When the initial uptake of MoCl5 after the inhibitor (dimethylamino)trimethylsilane (100 Pa; a layer with a one-molecule gap in each cell wherever it stays, which leaves bare HfO2 with none) on bare Mo(110) versus bare amorphous HfO2 (precursor at 10 Pa) is calculated with transition-state theory on optB88-vdW//r²SCAN+rVV10 (no better than guessing on published processes) (remark: r2SCAN+rVV10 missed its lab check on sticking probabilities; first steps on ideal surfaces, not a film's selectivity; one patch of a glass that a learned potential made; this approach missed its lab check on selectivity; uptake on Mo(110) may be too high; uptake on bare HfO2 may be too high), the log10 of the uptake rate on Mo(110) over that on bare HfO2 (250 °C) is 0.0, the log10 of the uptake rate on Mo(110) over that on bare HfO2 (400 °C) is 0.0 and the log10 of the uptake rate on Mo(110) over that on bare HfO2 (550 °C) is 0.0.